Simulation summary

[r2SCAN+rVV10] cubic TiIr3(110)/cubic GaAs(110) junction: minimum atom–atom distance between film and substrate = 2.30 Å, interface dipole = 0.175 eV
[r2SCAN+rVV10] cubic YPd3(100)/zircon-type ZrSiO4(110) junction: minimum atom–atom distance between film and substrate = 2.18 Å, interface dipole = -0.511 eV
[r2SCAN+rVV10] face-centered cubic Ag(100)/orthorhombic Sc2Se3(111) junction: minimum atom–atom distance between film and substrate = 2.64 Å, interface dipole = -0.877 eV
[r2SCAN+rVV10] P63/mmc Ru(10-10) on Fd-3m C(111), fit 3: minimum atom–atom distance between film and substrate = 2.03 Å